Q: What does r²SCAN+rVV10 give for the reaction O-Ta(NMe2)4* + H → O-Ta(NMe2)3(NMeCH2)* + H2 (hydrogen abstraction by a radical; following O-H* + Ta(NMe2)5 → O-Ta(NMe2)4* + HNMe2; the grafted Ta is bonded to one O of the surface) on silanol-terminated SiO2(101) in the α-cristobalite structure, α_OH = 4.9 OH/nm² (single silanols only) (1.63 nm² supercell)?
A: The zero-point correction to E_a from the adsorbed state is -0.05 eV, the zero-point correction to E_TS, with the separated reactants as the zero of energy is -0.05 eV, the zero-point correction to E_ads before reaction is 0.01 eV and the zero-point correction to ΔE_rxn, from the separated reactants to the separated products is -0.08 eV.

Q: What does ωB97M-V/SMD//B3LYP-D4 with no outer waters give for the monocation [Cu(C2HO4)(H2O)5]⁺ in water solution (octahedral, doublet, ligand bound by 1 carboxyl O, protonated at carboxyl O; ligand, in any protonation state: oxalate)?
A: The energy of the highest occupied molecular orbital is -10.480 eV, the LUMO energy (may be a diffuse state) is -0.905 eV, the continuum solvation free energy ΔG_solv is -411.4 kJ mol⁻¹ and the μ about the COM is 21.48 D.